First-principles data

According to r²SCAN, trigonal Ta6CN2 in P312, No. 149 (+0.8% equibiaxial strain in (10-10)) has a cell parameter along the c axis of 4.962 Å, a ρ_calc of 15.27 g/cm3, an average distance from each atom to its closest neighbor of 2.166 Å, a smallest first-neighbour distance of carbon of 2.171 Å, a distance from C to its farthest first-shell neighbor of 2.187 Å and a perpendicular strain ε⊥ along the (10-10) normal of -0.568 %.

According to PBE, tetragonal MgZn3O4 in I-42m, No. 121 (-0.75% equibiaxial strain in (100)) has a cell parameter along the c axis of 9.170 Å, a ρ_calc of 4.809 g/cm3, an average distance from each atom to its closest neighbor of 1.989 Å, a smallest first-neighbour distance of oxygen of 1.981 Å, a distance from O to its farthest first-shell neighbor of 2.004 Å and a perpendicular strain ε⊥ along the (100) normal of 1.084 %.